{"formula": "LaRuPdSi2 (lanthanum ruthenium palladium silicide)", "sg": "I-4m2", "case": "Zr_La center, 1 of 9 replaced", "xc": "GGA-PBEsol", "substitution energy [eV]": 0.62}
{"formula": "Sc4Pd2AgIn", "sg": "R-3m", "case": "(10-10) surface, 6.8 Å film", "xc": "r2SCAN meta-GGA", "work function φ [eV]": 3.51}
{"formula": "angelellite (Fe4As2O11)", "case": "Mn_Fe center (site 2 of 2), 1 of 8 replaced", "xc": "HSE06 hybrid DFT", "remark": "not the ground state", "calculated largest energy gap near the Fermi level [eV]": 2.491, "calculated energy gap between occupied and unoccupied states [eV]": 2.491, "total spin moment per cell [μB]": 39, "largest local spin magnetic moment μ_spin [μB]": 4.154}
{"formula": "Zn3Mo2O9", "sg": "P21/m", "xc": "DFT-LDA", "remark": "doubtful: it includes the strain energy of another functional's geometry", "enthalpy of formation [eV/atom]": -1.89}